Simulation summary

With r2SCAN, we obtain for an O-site vacancy adjacent to O-site N (VO–NO) in β-gallia [#12] (4-fold Ga-coordinated O site (mean distance 2.01 Å) and 3-fold Ga-coordinated O site (mean distance 1.87 Å), total magnetic moment 1 μB for q = +2 and 0 μB for q = +1, metastable configuration for q = +1) (remark: the host also self-traps holes; such barriers missed their lab check, and real ones can be far lower) a classical capture barrier from the configuration-coordinate curves (hole capture at charge +1) of 0.06 eV and a Marcus capture barrier (hole capture at charge +1) of 0.05 eV.